Simulation summary

At the GGA-PBEsol level, Nd(OH)3·H2O in Pnma (remark: 4f moments left out) shows a magnetic moment of 0.00 μB/atom.
At the r2SCAN meta-GGA level, Na3TlSiO4 in P-1 shows a computed band gap of 2.82 eV.
According to r2SCAN meta-GGA, O5Sc2Tc in P42/m has a largest atomic moment of 1.12 μB, a magnetisation of 0.00 T and a lead of parallel spins over the best other order of -205 meV per magnetic atom.
At the r2SCAN+rVV10 level, LaS3Th in R3c shows a largest atomic moment of 0.15 μB and a size of the spin polarisation at Fermi level of 47 %.
According to r2SCAN+rVV10, KAgPdF6 in I-4 has an energy above competing phases of 25 meV/atom.
According to HSE06 hybrid DFT, B2TeSe2 in Cmcm has a computed band gap of 1.47 eV.
According to HSE06 hybrid DFT, BC4SSi4 in P3m1 has a computed least direct gap of 3.94 eV.
According to r2SCAN+rVV10, Cr5Cu2Se8 in R-3m has a formation energy of -0.69 eV/atom.